pristine (111) facet of Ir, ordered monolayer of the thiol C7H8S (R-SH → RS* + ½ H2, R = benzyl), areal density 4.49 nm⁻², 2-molecule supercell
functional: optB88-vdW on rev-vdW-DF2 geometries
remark: not checked against measurements; noisy by about 0.05 eV
φ (uncoated substrate): 5.77 eV

the reaction Ru(EtCp)(dmpd)* → Ru(EtCp)* + dmpd* on Ru(10-15) precovered with 5.9 CO per nm², 1.69 nm² cell, dmpd: 2,4-dimethylpentadienyl
functional: r²SCAN+rVV10//rev-vdW-DF2
remark: the same calculation in rev-vdW-DF2 missed its lab check on clean surfaces' barriers; the barrier may be too high, as the path starts above the reactants' lowest state; any barrier to entering the layer is left out; only an estimate, as no saddle converged
ETS − E(gas-phase reactant): -3.83 eV

one adsorbed Si atom on an Au(111) substrate
functional: r²SCAN+rVV10
remark: not checked against measurements
ΔE_ads from the free atom (negative = exothermic): -4.336 eV

Cu(hfac)2 adsorbed on Al-terminated θ-CuAl2(001) precovered with 10.9 H per nm², 1.83 nm² cell, hfac: hexafluoroacetylacetonate
functional: optB88-vdW//rev-vdW-DF2
remark: the same calculation in rev-vdW-DF2 missed its lab check on clean surfaces; the surface itself rearranges; the layer rearranges into a higher form than its reference, and a lower one may exist; it may split as it lands
binding energy to the surface (negative if bound): -5.35 eV
shift in adsorption energy vs. the clean surface (positive if weaker): 1.25 eV

alpha-Al2O3 (space group R-3c), Ge on Al's site next to Mg on Al's site, charge 0, atom: Mg with 6 O at 1.93 to 2.13 Å, part of the defect
functional: r²SCAN ΔSCF
remark: such values missed their lab check, which had only other elements; the frozen core may make Mg's shifts 10 to 20% too large
ΔEB(Mg 2p) relative to Mg_Al (q = -1): 0.59 eV
initial-state contribution to the Mg 2p core-level shift relative to substitutional Mg on the Al site in charge state -1: 0.59 eV
final-state component of the Mg 2p CLS (vs. Mg_Al with q = -1): 0.00 eV

H_i defect in amorphous In-Ga-Zn oxide, cation ratio In:Ga:Zn = 1:1:4, 156-atom supercell, sample 2, EF at the CBM, referenced to ½H2
functional: HISS
remark: a learned potential made the glass; the activation energy is too high, to judge by measurements
formation energy of the most stable site plus percolation barrier for migration, charge +1: 0.36 eV

monoclinic HfO2, (Sc_{Hf} + Zr_{Hf}) complex, charge 0, spin 1/2, about C1 symmetry, nucleus: Sc with 7 O at 2.06 to 2.33 Å, part of the defect, 2.19 Å from the atom with the most spin
functional: PBEsol on HSE06 geometries
remark: not checked against measurements
e²qQ/h of ⁴⁵Sc: -10.0 MHz

2H-MoTe2 (space group P63/mmc), F_{Te} defect
functional: HSE
remark: this method missed its lab check
q_max (stable charge states): 1 e
minimum stable charge state: 0.00 e

amorphous Hf2Si2O5N2, reaction Si-O + H2 → Si-H + H-O of one molecule with one Si-O bond, at one 1.64 Å bond picked for a low transition state, with the attacked Si bonded to 3 O and 1 N, and the leaving O to 1 Si and 2 Hf at angles of 90° and 138° to the bond
functional: r²SCAN+rVV10
remark: this method missed its lab check on reaction energies; a learned potential made the glass; other bonds change too; the search is unsure in glasses with a metal; the attacked bond doesn't fully break
free energy change of the reaction at 25 °C with every gaseous species at 1 bar: 1.51 eV
free energy change of the reaction at 400 °C with every gaseous species at 1 bar: 1.98 eV
free energy change of the reaction at 900 °C with every gaseous species at 1 bar: 2.60 eV

pristine Mo(110) slab, band of the rock of CH3 bonded to Mo and Si (the 2nd highest in wavenumber of 3 such; 2 modes per cell) at the reacting site before the step Cl* + SiMe3* → SiMe3Cl (earlier: SiMe3Cl dissociates at its bond to Cl), A_cell = 1.1 nm²
functional: r²SCAN+rVV10
remark: such values missed their lab check in r2SCAN+rVV10
intensity-weighted ⟨ν̃_harm⟩: 763 cm⁻¹
harmonic vibrational frequency upon H-to-D isotopic substitution: 617 cm⁻¹

aqueous-phase H3PO4 attack that cleaves the Ti–O bond of the Ti-silicate model cluster Ti(OSiH3)2(OH)-OSiH3, with 3 extra explicit water molecules and 1 M etchant, route where the new group first attaches to the metal
functional: LC-ωPBE-D3(BJ)/SMD//B3LYP-D4
remark: this method missed its lab check; rough, as its top isn't a saddle; the metal has fewer neighbors than in many solids, so may react far more easily than its film; the metal may hold too few waters; ωB97M-V's barriers on metals are below measured ones; forms with a further bridge, which can be much lower, were left out
ΔG‡ at 25 °C (maximum rise in G from the reactants or any prior minimum): 43.5 kJ mol⁻¹
lg(k/s⁻¹) per bond from Eyring theory at 25 °C and c(etchant) = 1 mol/L: 5.2

GaN (gallium nitride), (S_{N} + V_{Ga}) complex, charge -1, spin 1/2, about C1 symmetry, nucleus: Ga with 4 N at 1.93 to 1.95 Å, 1.93 Å from the atom with the most spin
functional: PBEsol on HSE06 geometries
remark: the isotropic part lacks core polarization
⁶⁹Ga isotropic hyperfine coupling: -79.8 MHz
axial hyperfine coupling constant b of ⁶⁹Ga (with A∥ = a + 2b): 1.18 MHz

hydrolysis of the Ge–O bond in the SiGe cluster model Ge(SiH3)3-OH by H2O in aqueous solution, pure water, 3 explicit water molecules added, direct reaction, no adduct formed
functional: r²SCAN-D4/SMD//B3LYP-D4
remark: this method missed its lab check
ΔG‡ at 25 °C (maximum rise in G from the reactants or any prior minimum): 98.3 kJ mol⁻¹
log10 of the Eyring rate constant per bond (s⁻¹) in pure water at 25 °C: -4.4

P vacancy near the Al2O3/InP(001) (In-terminated) interface, depth 2.0 Å in InP from interface 1, upper cation-terminated InP(001)/Al2O3 interface
functional: HISS
remark: one site in one model; shallow levels aren't counted; includes a wider rearrangement of the stack
equilibrium trap charge state with the Fermi level at Ev of InP: 3 e
most stable defect charge when the Fermi energy is at the bottom of the InP conduction band: -1 e

Ti2AlC (titanium aluminum carbide) (space group P63/mmc), nitrogen trapped by the aluminum vacancy, N coordinated by 2 Al and 2 Ti
functional: RPBE on rescaled r²SCAN geometries
remark: not checked against measurements
vacancy trapping energy of interstitial nitrogen neglecting zero-point energy (positive when trapping is favorable): 0.17 eV
trapping energy of interstitial nitrogen at the vacancy (positive if trapping is favourable, including r2SCAN zero-point energy): 0.19 eV

ordered Hf0.5Zr0.5O2 (space group Pc), (N_{O} + Sc_{Hf}) complex, polar orthorhombic phase, Hf and Zr in alternate (001) planes, charge +1, spin 1/2, on the O site with 2 Hf and 1 Zr at a mean 2.11 Å, about C1 symmetry, nucleus: N with 1 O at 1.39 Å, 1 Sc at 2.08 Å and 1 Zr at 2.21 Å, part of the defect and with the most spin
functional: PBEsol on HSE06 geometries
isotropic part of the nitrogen-14 hyperfine tensor: 18.4 MHz
¹⁴N dipolar HFCC A_dip (A∥ = A_iso + 2A_dip): 35.4 MHz
CQ(¹⁴N): -6.71 MHz
local spin population from Voronoi analysis: 0.704 electrons

the gas-phase ion-pair formation e⁻ + Ti(CH2Ph)Cl3 → Ti(CH2Ph)Cl2⁺ (rearranged) + Cl⁻ + e⁻
functional: r²SCAN-D4//ωB97X-D3(BJ)
remark: not checked against measurements
thermochemical reaction threshold ΔE(0 K): 7.13 eV

gaseous BCl3(thf), name: trichloro(tetrahydrofuran)boron
functional: binary-encounter-Bethe (BEB) theory on G0W0 levels//ωB97X-D3(BJ)
remark: this method missed its lab check
maximum of the total ionization cross section σ_ion(E) for electron collisions: 24.4 Å²

clean TiN(100) surface, one impact of a neutral 50 eV Ar atom, normally incident, impact parameters 1.08 Å (N, at the top) and 1.12 Å (Ti, 0.2 Å below the top), 0 K, depth zero at the highest host atom, positive inward, negative outward
functional: r²SCAN molecular dynamics
remark: one trajectory, not a mean
depth of the impinging particle after 31.8 fs of simulation time: -0.09 Å
depth of the impinging particle after 97.5 fs of simulation time: -0.21 Å
depth of the impinging particle after 138 fs of simulation time: -2.03 Å
depth of the impinging particle after 160.3 fs of simulation time: -3.27 Å
depth of the impinging particle after 194.3 fs of simulation time: -5.20 Å

monoclinic ZrO2 (space group P21/c), Sr on Zr's site next to Ta on Zr's site, charge 0, spin 1/2, about C1 symmetry, nucleus: O with 1 O at 2.09 Å and 4 Zr at 2.22 to 2.47 Å, 2.09 Å from the atom with the most spin
functional: HSE
remark: this charge is never the stable one
smallest-magnitude principal value of the ¹⁷O hyperfine tensor: -8.86 MHz
¹⁷O HFC principal value Aii (second largest in magnitude): -9.97 MHz
¹⁷O principal hyperfine coupling constant (largest in magnitude): -220 MHz
A_iso^core(¹⁷O): 60.3 MHz

amorphous 3:2:1 indium-gallium-zinc oxide, In atom (bonded to 6 O at 2.08 to 2.54 Å), melt-quench model no. 8, without defects
functional: r²SCAN
remark: such values missed their lab check, which had only other elements; a learned potential made the glass
C_Q(¹¹⁵In): 273 MHz
EFG asymmetry parameter η: 0.28

amorphous In-Ga mixed oxide with a molar In-to-Ga ratio of 3:1, Ga atom (bonded to 4 O; to 5 O without the defect; 2.38 Å from the defect) at an O vacancy holding one H (charge +1; as H on metal; the missing O was bonded to 2 In and 2 Ga; nearest metals Ga at 1.9 Å, In at 2.3 Å, Ga at 2.4 Å, In at 2.5 Å and Ga at 3.4 Å)
functional: r²SCAN
remark: such values missed their lab check; a learned potential made the glass; the structure isn't a minimum in HSE06; includes a lasting rearrangement of the glass
⁷¹Ga QCC (C_Q): 16.5 MHz
EFG asymmetry parameter η: 0.52

the aqueous oxidation of the Si-Ge bond of Si(OH)3-Ge(GeH3)3 (a cluster model of SiGe) by H2O2, 3 further explicit waters, etchant at 1 mol/L, multistep oxidation
functional: ωB97M-V/SMD//B3LYP-D4
remark: this method missed its lab check; in ωB97M-V/SMD it lies below a neighboring minimum, so is no barrier from that side
ΔG‡(TS1) vs. separated reactants (Si–O formation + H transfer, 25 °C): 66.1 kJ mol⁻¹

Ni_2 on clean Ge(100)-p(2×2) with buckled dimers, energetically lowest form found, including reactive binding to the surface
functional: HSE06+D3(BJ)//r²SCAN+rVV10
remark: the same calculation in r2SCAN+rVV10 missed its lab check; an atom lies within the surface; the lowest form lies wholly beneath the top layer; it reacts with the surface, and a lower structure may well be missing
energy per atom to break the cluster up completely into isolated adatoms on the surface: -0.50 eV